At the transition-state theory on PBE0-D3(BJ) level, the gas-phase reaction Mo(Me-amd)3 + NH3 → Mo(NH2)(Me-amd)2 + HMe-amd (Me-amd: N,N'-dimethylacetamidinato) (remark: not checked against measurements; the saddle lies below the separated products; a ground state's spin is unsure; the reactants first form a complex; the barrier from the reactants' complex may be much higher) shows a log10 of the pseudo-first-order rate constant in s⁻¹ at 100 Pa of co-reactant and 200 °C of -1.7, a log10 of the pseudo-first-order rate constant in s⁻¹ at 100 Pa of co-reactant and 300 °C of 0.3 and a log10 of the pseudo-first-order rate constant in s⁻¹ at 100 Pa of co-reactant and 400 °C of 1.6.

At the transition-state theory on r2SCAN-D4//PBE0-D3(BJ) level, the gas-phase reaction LaCp3 + NH3 → LaCp2(NH2) + CpH (remark: not checked against measurements; the saddle lies below the separated products; the barrier from the reactants' complex may be much higher) shows a log10 of the pseudo-first-order rate constant in s⁻¹ at 100 Pa of co-reactant and 200 °C of -4.9, a log10 of the pseudo-first-order rate constant in s⁻¹ at 100 Pa of co-reactant and 300 °C of -3.5 and a log10 of the pseudo-first-order rate constant in s⁻¹ at 100 Pa of co-reactant and 400 °C of -2.5.

According to transition-state theory on ωB97M(2)//PBE0-D3(BJ), the gas-phase reaction V(OtBu)4 + H2O → V(OH)(OtBu)3 + tBuOH (remark: not checked against measurements; the barrier from the reactants' complex may be much higher) has a log10 of the pseudo-first-order rate constant in s⁻¹ at 100 Pa of co-reactant and 200 °C of -3.2, a log10 of the pseudo-first-order rate constant in s⁻¹ at 100 Pa of co-reactant and 300 °C of -2.3 and a log10 of the pseudo-first-order rate constant in s⁻¹ at 100 Pa of co-reactant and 400 °C of -1.7.

At the transition-state theory on ωB97M(2)//PBE0-D3(BJ) level, the gas-phase reaction SiMe2Cl2 + NH3 → SiMe2Cl(NH2) + HCl (remark: not checked against measurements; the barrier from the reactants' complex may be much higher) shows a log10 of the pseudo-first-order rate constant in s⁻¹ at 100 Pa of co-reactant and 200 °C of -2.8, a log10 of the pseudo-first-order rate constant in s⁻¹ at 100 Pa of co-reactant and 300 °C of -2.0 and a log10 of the pseudo-first-order rate constant in s⁻¹ at 100 Pa of co-reactant and 400 °C of -1.4.

At the transition-state theory on ωB97M(2)//PBE0-D3(BJ) level, the gas-phase reaction Pt(MeCp)Me3 + H2O → PtMe3(OH) + MeCpH (remark: not checked against measurements; the saddle lies below the separated products; a structure keeps a stray imaginary mode; the barrier from the reactants' complex may be much higher) shows a log10 of the pseudo-first-order rate constant in s⁻¹ at 100 Pa of co-reactant and 200 °C of -11.4, a log10 of the pseudo-first-order rate constant in s⁻¹ at 100 Pa of co-reactant and 300 °C of -7.9 and a log10 of the pseudo-first-order rate constant in s⁻¹ at 100 Pa of co-reactant and 400 °C of -6.4.

According to transition-state theory on ωB97M-V//PBE0-D3(BJ), the gas-phase reaction V(OMe)4 + NH3 → V(NH2)(OMe)3 + MeOH (remark: not checked against measurements; the barrier from the reactants' complex may be much higher) has a log10 of the pseudo-first-order rate constant in s⁻¹ at 100 Pa of co-reactant and 200 °C of -4.2, a log10 of the pseudo-first-order rate constant in s⁻¹ at 100 Pa of co-reactant and 300 °C of -3.0 and a log10 of the pseudo-first-order rate constant in s⁻¹ at 100 Pa of co-reactant and 400 °C of -2.1.

According to transition-state theory on r2SCAN-D4//PBE0-D3(BJ), the gas-phase reaction Pd(acac)2 + HF → PdF(acac) + Hacac (acac: acetylacetonato) (remark: not checked against measurements; the saddle lies below the separated products; the barrier from the reactants' complex may be much higher) has a log10 of the pseudo-first-order rate constant in s⁻¹ at 100 Pa of co-reactant and 200 °C of -6.6, a log10 of the pseudo-first-order rate constant in s⁻¹ at 100 Pa of co-reactant and 300 °C of -3.5 and a log10 of the pseudo-first-order rate constant in s⁻¹ at 100 Pa of co-reactant and 400 °C of -1.4.

According to transition-state theory on ωB97M(2)//PBE0-D3(BJ), the gas-phase reaction Ru(EtCp)(dmpd) + HF → Ru(dmpd)F + EtCpH (dmpd: 2,4-dimethylpentadienyl) (remark: not checked against measurements; the saddle lies below the separated products; the barrier from the reactants' complex may be much higher) has a log10 of the pseudo-first-order rate constant in s⁻¹ at 100 Pa of co-reactant and 200 °C of -16.6, a log10 of the pseudo-first-order rate constant in s⁻¹ at 100 Pa of co-reactant and 300 °C of -12.0 and a log10 of the pseudo-first-order rate constant in s⁻¹ at 100 Pa of co-reactant and 400 °C of -9.0.

According to transition-state theory on ωB97M(2)//PBE0-D3(BJ), the gas-phase reaction TaCl5 + H2O → TaCl4(OH) + HCl (remark: not checked against measurements; the barrier from the reactants' complex may be much higher) has a log10 of the pseudo-first-order rate constant in s⁻¹ at 100 Pa of co-reactant and 200 °C of 2.1, a log10 of the pseudo-first-order rate constant in s⁻¹ at 100 Pa of co-reactant and 300 °C of 2.3 and a log10 of the pseudo-first-order rate constant in s⁻¹ at 100 Pa of co-reactant and 400 °C of 2.4.

According to transition-state theory on PBE0-D3(BJ), the gas-phase reaction TaF5 + NH3 → TaF4(NH2) + HF (remark: not checked against measurements; the saddle lies below the separated products; the barrier from the reactants' complex may be much higher) has a log10 of the pseudo-first-order rate constant in s⁻¹ at 100 Pa of co-reactant and 200 °C of -1.8, a log10 of the pseudo-first-order rate constant in s⁻¹ at 100 Pa of co-reactant and 300 °C of -0.9 and a log10 of the pseudo-first-order rate constant in s⁻¹ at 100 Pa of co-reactant and 400 °C of -0.3.

At the transition-state theory on PBE0-D3(BJ) level, the gas-phase reaction MoEt6 + H2O → MoEt5(OH) + C2H6 (remark: not checked against measurements; the barrier from the reactants' complex may be much higher) shows a log10 of the pseudo-first-order rate constant in s⁻¹ at 100 Pa of co-reactant and 200 °C of -5.4, a log10 of the pseudo-first-order rate constant in s⁻¹ at 100 Pa of co-reactant and 300 °C of -4.0 and a log10 of the pseudo-first-order rate constant in s⁻¹ at 100 Pa of co-reactant and 400 °C of -3.1.

At the transition-state theory on PBE0-D3(BJ) level, the gas-phase reaction PdCp2 + H2O → PdCp(OH) + CpH (remark: not checked against measurements; the saddle lies below the separated products; a ground state's spin is unsure; the barrier from the reactants' complex may be much higher) shows a log10 of the pseudo-first-order rate constant in s⁻¹ at 100 Pa of co-reactant and 200 °C of -9.2, a log10 of the pseudo-first-order rate constant in s⁻¹ at 100 Pa of co-reactant and 300 °C of -7.0 and a log10 of the pseudo-first-order rate constant in s⁻¹ at 100 Pa of co-reactant and 400 °C of -5.5.

At the transition-state theory on CCSD(T)//PBE0-D3(BJ) level, the gas-phase reaction B(OiPr)3 + NH3 → B(NH2)(OiPr)2 + iPrOH (remark: not checked against measurements; the barrier from the reactants' complex may be much higher) shows a log10 of the pseudo-first-order rate constant in s⁻¹ at 100 Pa of co-reactant and 200 °C of -10.5, a log10 of the pseudo-first-order rate constant in s⁻¹ at 100 Pa of co-reactant and 300 °C of -8.3 and a log10 of the pseudo-first-order rate constant in s⁻¹ at 100 Pa of co-reactant and 400 °C of -6.7.

At the transition-state theory on PBE0-D3(BJ)//ωB97M-V level, the gas-phase reaction AlHMe2 + HF → AlMe2F + H2 (remark: not checked against measurements; the reactants first form a complex; the barrier from the reactants' complex may be much higher; at the collision or kT/h limit) shows a log10 of the pseudo-first-order rate constant in s⁻¹ at 100 Pa of co-reactant and 200 °C of 7.0.

According to transition-state theory on r2SCAN-D4//PBE0-D3(BJ), the gas-phase reaction CoCp2 + HF → CoCpF + CpH (remark: not checked against measurements; the saddle lies below the separated products; a ground state's spin is unsure; the products need a change of spin; the barrier from the reactants' complex may be much higher) has a log10 of the pseudo-first-order rate constant in s⁻¹ at 100 Pa of co-reactant and 200 °C of -4.3, a log10 of the pseudo-first-order rate constant in s⁻¹ at 100 Pa of co-reactant and 300 °C of -3.0 and a log10 of the pseudo-first-order rate constant in s⁻¹ at 100 Pa of co-reactant and 400 °C of -2.0.

At the transition-state theory on ωB97M-V//PBE0-D3(BJ) level, the gas-phase reaction MoCl4(thf)2 + H2 → MoHCl3(thf)2 + HCl (thf: tetrahydrofuran) (remark: not checked against measurements; oxidative addition wasn't searched) shows a log10 of the pseudo-first-order rate constant in s⁻¹ at 100 Pa of co-reactant and 200 °C of -10.2, a log10 of the pseudo-first-order rate constant in s⁻¹ at 100 Pa of co-reactant and 300 °C of -7.7 and a log10 of the pseudo-first-order rate constant in s⁻¹ at 100 Pa of co-reactant and 400 °C of -5.9.

According to transition-state theory on PBE0-D3(BJ), the gas-phase reaction Bi(OEt)3 + NH3 → Bi(NH2)(OEt)2 + EtOH (remark: not checked against measurements; the saddle lies below the separated products; the barrier from the reactants' complex may be much higher) has a log10 of the pseudo-first-order rate constant in s⁻¹ at 100 Pa of co-reactant and 200 °C of -1.1, a log10 of the pseudo-first-order rate constant in s⁻¹ at 100 Pa of co-reactant and 300 °C of -0.6 and a log10 of the pseudo-first-order rate constant in s⁻¹ at 100 Pa of co-reactant and 400 °C of -0.2.

According to transition-state theory on r2SCAN-D4//PBE0-D3(BJ), the gas-phase reaction Zr(MeCp)2Me(OMe) + H2O → Zr(MeCp)2(OH)(OMe) + CH4 (remark: not checked against measurements; the barrier from the reactants' complex may be much higher) has a log10 of the pseudo-first-order rate constant in s⁻¹ at 100 Pa of co-reactant and 200 °C of -1.8, a log10 of the pseudo-first-order rate constant in s⁻¹ at 100 Pa of co-reactant and 300 °C of -1.1 and a log10 of the pseudo-first-order rate constant in s⁻¹ at 100 Pa of co-reactant and 400 °C of -0.6.

At the transition-state theory on r2SCAN-D4//PBE0-D3(BJ) level, the gas-phase reaction OsCp2 + HF → OsCpF + CpH (remark: not checked against measurements; the saddle lies below the separated products; the barrier from the reactants' complex may be much higher) shows a log10 of the pseudo-first-order rate constant in s⁻¹ at 100 Pa of co-reactant and 200 °C of -15.0, a log10 of the pseudo-first-order rate constant in s⁻¹ at 100 Pa of co-reactant and 300 °C of -10.8 and a log10 of the pseudo-first-order rate constant in s⁻¹ at 100 Pa of co-reactant and 400 °C of -8.4.

At the transition-state theory on ωB97M-V//PBE0-D3(BJ) level, the gas-phase reaction InMe3 + NH3 → InMe2(NH2) + CH4 (remark: not checked against measurements; the barrier from the reactants' complex may be much higher) shows a log10 of the pseudo-first-order rate constant in s⁻¹ at 100 Pa of co-reactant and 200 °C of -5.5, a log10 of the pseudo-first-order rate constant in s⁻¹ at 100 Pa of co-reactant and 300 °C of -4.1 and a log10 of the pseudo-first-order rate constant in s⁻¹ at 100 Pa of co-reactant and 400 °C of -3.0.

At the transition-state theory on PBE0-D3(BJ) level, the gas-phase reaction NbF5 + H2O → NbF4(OH) + HF (remark: not checked against measurements; the saddle lies below the separated products; the barrier from the reactants' complex may be much higher) shows a log10 of the pseudo-first-order rate constant in s⁻¹ at 100 Pa of co-reactant and 200 °C of 1.5, a log10 of the pseudo-first-order rate constant in s⁻¹ at 100 Pa of co-reactant and 300 °C of 1.7 and a log10 of the pseudo-first-order rate constant in s⁻¹ at 100 Pa of co-reactant and 400 °C of 1.9.

At the transition-state theory on PBE0-D3(BJ) level, the gas-phase reaction ZrBr4 + HF → ZrFBr3 + HBr (remark: not checked against measurements; the barrier from the reactants' complex may be much higher) shows a log10 of the pseudo-first-order rate constant in s⁻¹ at 100 Pa of co-reactant and 200 °C of 3.1, a log10 of the pseudo-first-order rate constant in s⁻¹ at 100 Pa of co-reactant and 300 °C of 3.2 and a log10 of the pseudo-first-order rate constant in s⁻¹ at 100 Pa of co-reactant and 400 °C of 3.3.

At the transition-state theory on r2SCAN-D4//PBE0-D3(BJ) level, the gas-phase reaction SiH2(NHtBu)2 + H2O → SiH2(NHtBu)(OH) + tBuNH2 (remark: not checked against measurements; the barrier from the reactants' complex may be much higher) shows a log10 of the pseudo-first-order rate constant in s⁻¹ at 100 Pa of co-reactant and 200 °C of -4.9, a log10 of the pseudo-first-order rate constant in s⁻¹ at 100 Pa of co-reactant and 300 °C of -3.7 and a log10 of the pseudo-first-order rate constant in s⁻¹ at 100 Pa of co-reactant and 400 °C of -2.9.

According to transition-state theory on PBE0-D3(BJ), the gas-phase reaction PMe3 + NH3 → PMe2(NH2) + CH4 (remark: not checked against measurements; the barrier from the reactants' complex may be much higher) has a log10 of the pseudo-first-order rate constant in s⁻¹ at 100 Pa of co-reactant and 200 °C of -27.2, a log10 of the pseudo-first-order rate constant in s⁻¹ at 100 Pa of co-reactant and 300 °C of -21.9 and a log10 of the pseudo-first-order rate constant in s⁻¹ at 100 Pa of co-reactant and 400 °C of -18.1.